DFT results

Calculations on BaMg3Pt2 (space group #12) with r2SCAN yield a minimum Mg–Pt interatomic distance of 2.58 Å and a minimum Ba–Pt interatomic distance of 3.37 Å.